Crystal; System; Theory; Remark; Result
a Ge dangling bond (backed by two Si and one Ge) with added F near the interface of SiO2 on relaxed Si0.25Ge0.75(001); 0.9 Å into the Si0.25Ge0.75 from interface 1; DFT-HSE06; "one site in one model; shallow levels aren't counted; a lower structure may be missing"; stable charge across the gap of Si0.25Ge0.75 0.00 e
decomposition step of surface-bound cyclic CH(O)CH2CH2CHCHCH2CH2CH to cyclic CCH(O)CH2CH2CHCHCH2CH2 plus adsorbed H on Ir(111); -; r2SCAN+rVV10//rev-vdW-DF2; not checked against measurements; reaction energy (each species adsorbed separately) -0.65 eV
gas-phase reaction WO2Br2 → WOBr2 + O; -; ωB97M(2)//PBE0-D3(BJ); "not checked against measurements; a ground state's spin is unsure"; bond dissociation enthalpy at 298 K 689.6 kJ/mol
elementary step SiBrCl2* + * → SiBrCl* + Cl* on TaSi2(10-12) with Si termination; -; harmonic transition-state theory on RPBE//rev-vdW-DF2; -; "log10 of the forward rate constant in s⁻¹ (200 °C) 12.2; log10 of the forward rate constant in s⁻¹ (300 °C) 12.3; log10 of the forward rate constant in s⁻¹ (400 °C) 12.3; log10 of the backward rate constant in s⁻¹ (300 °C, per site at unit coverages) 10.6"